First-principles data

## hydroxylated (101) face of α-cristobalite (SiO$_{2}$) bearing 4.9 Q³ silanols per nm², etch step (*O)3SiF + HBr(g) → (*O)2SiBrF + *OH (HBr breaking the Si-O back bond), 1.63 nm² cell
r2SCAN+rVV10 results
remark: this method missed its lab check on barriers
activation barrier (from the adsorbed state): 1.35 eV
transition-state energy (relative to the separated reactants): 1.05 eV
reverse barrier: 0.21 eV

## Si$_{0.5}$Ge$_{0.5}$(100)-(2×1) surface, each dimer atom capped by one F, etch step (*Ge)(*GeF)(*Si)SiF + F(g) → (*Ge)(*Si)SiF2 + *GeF• (F• breaking the Si-Ge dimer bond, from the Si side), at a site where one Si atom starts bonded to F at 1.59, Si at 2.36, Ge at 2.39, Ge at 2.47 Å, 1.22 nm² cell
r2SCAN+rVV10 results
remark: this method missed its lab check on barriers; no saddle was found; one random arrangement of the alloy; semilocal DFT tends to lower or remove radicals' barriers
activation barrier (from the start of the path): 0.00 eV

## amorphous MoO3 with 4.1 OH per nm² (a model of molybdenum's native oxide), reaction EtOH → OEt* + H* (by O-H scission; EtOH = ethanol), 1.46 nm² cell
HSE06-D3(BJ)//r2SCAN+rVV10 results
remark: r2SCAN+rVV10 missed its lab check on barriers; a lower path may exist; one patch of a glass that a learned potential made
activation barrier (from the adsorbed state): 1.21 eV
transition-state energy (relative to the separated reactants): 0.14 eV

## GaF$_{3}$(01$\bar{1}$2) at its fivefold site, ligand transfer F* + AlCl(CH3)2 → CH3* + AlFCl(CH3), which hands CH3 to a top Ga atom (originally bonded to 5 F), 2.01 nm² cell
rev-vdW-DF2//r2SCAN+rVV10 results
remark: r2SCAN+rVV10 missed its lab check on barriers
activation barrier (from the adsorbed state): 0.47 eV
transition-state energy (relative to the separated reactants): -1.54 eV
reverse barrier (from the adsorbed products): 0.97 eV
overall barrier (largest rise from any state to a later one, desorption included): 1.95 eV

## a-Si$_{3}$N$_{4}$ surface bearing 4.3 NH$_{2}$ groups and 4.3 NH groups per nm², reaction N-H* + Ru(PhEt)(Et-chd) → N-Ru(Et-chd)(PhEt·H)* (Ru(PhEt)(Et-chd) = (1-ethyl-1,4-cyclohexadiene)(ethylbenzene)ruthenium), 1.16 nm² cell
ωB97M-V//r2SCAN+rVV10 results
remark: r2SCAN+rVV10 missed its lab check on barriers; a lower path may exist; crowded by its periodic images; its edge-sharing tetrahedra may be unusually reactive; one patch of a glass that a learned potential made; the adsorbed and transition states count from slightly different forms of the surface; the reference surface relaxed to a lower form; the slab has a lower form
activation barrier (from the adsorbed state): 2.42 eV

## m-HfO$_{2}$(001), clean surface, etch step CH3F(g) → CH3 (on 1 O) + F (on 2 Hf) (CH3F breaking its C-F bond), 1.06 nm² cell
RPBE//r2SCAN+rVV10 results
remark: not checked against measurements; the surface is metastable, as it has a lower form
activation barrier (from the adsorbed state): 1.31 eV
transition-state energy (relative to the separated reactants): 1.20 eV
reverse barrier: 2.82 eV

## otherwise H-saturated Si(110), reaction SiH3Cl(g) → SiH3* + Cl* (dissociative adsorption) at two bonded surface atoms (bare Si and bare Si), 1.25 nm² cell
rev-vdW-DF2//r2SCAN+rVV10 results
remark: r2SCAN+rVV10 missed its lab check on barriers
activation barrier (from the adsorbed state): 0.16 eV
transition-state energy (relative to the separated reactants): -0.23 eV
reverse barrier: 1.98 eV
overall barrier (largest rise from any state to a later one): 0.16 eV

## 2×1-reconstructed Ge(100) with each dimer atom terminated by one H, reaction Ge-H* + Hf(NMe2)4 → Ge-Hf(NMe2)3* + HNMe2 (ligand exchange on a hydrogen-ended surface), 1.28 nm² cell
HSE06-D3(BJ)//r2SCAN+rVV10 results
remark: not checked against measurements
activation barrier (from the adsorbed state): 0.31 eV
transition-state energy (relative to the separated reactants): -0.52 eV
reverse barrier (from the adsorbed products): 0.57 eV
overall barrier (largest rise from any state to a later one, desorption included): 0.33 eV

## bare Ru(0001), reaction C6H17N2Si* + NH3 → SiMe2(NMe2)2 + NH2* at a full inhibitor layer of bis(dimethylamino)dimethylsilane (bound by SiMe2(NMe2)2 → SiC6H17N2* + ½ H2; 1.9 per nm²), 1.57 nm² cell
rev-vdW-DF2//r2SCAN+rVV10 results
remark: r2SCAN+rVV10 missed its lab check on layers' densities and losses; the reference surface relaxed to a lower form
activation barrier (from the adsorbed state): 1.14 eV
transition-state energy (relative to the separated reactants): 0.70 eV
reaction energy (from the separated reactants to the adsorbed products): -0.29 eV
reaction energy (from the separated reactants to the separated products): 0.56 eV
desorption energy of the gaseous product: 0.85 eV

## clean Cu(111) surface, reaction SiMe(NMe2)3 → SiMe(NMe2)2* + NMe2* (SiMe(NMe2)3 = tris(dimethylamino)(methyl)silane), 0.88 nm² cell
RPBE//r2SCAN+rVV10 results
remark: r2SCAN+rVV10 missed its lab check on barriers; crowded by its periodic images
activation barrier (from the adsorbed state): 1.92 eV
transition-state energy (relative to the separated reactants): 3.35 eV

## clean Mo(110) surface, reaction Si(nBu)(OH)3 → C4H11O3Si* + H* (by O-H scission; Si(nBu)(OH)3 = butyltrihydroxysilane), 1.12 nm² cell
r2SCAN+rVV10 results
remark: this method missed its lab check on barriers
activation barrier (from the adsorbed state): 0.45 eV
transition-state energy (relative to the separated reactants): -1.57 eV

## pristine mixed-dimer-terminated InP(001)-2×4, reaction AsH2C(CH3)3(g) → AsHC(CH3)3* + H* (dissociative adsorption; AsHC(CH3)3 goes to the In atom and H to the P atom) at the two atoms of one dimer (bare In and bare P), 2.77 nm² cell
r2SCAN+rVV10 results
remark: this method missed its lab check on barriers
activation barrier (from the adsorbed state): 1.00 eV
transition-state energy (relative to the separated reactants): 0.10 eV
reverse barrier: 1.24 eV
overall barrier (largest rise from any state to a later one): 1.00 eV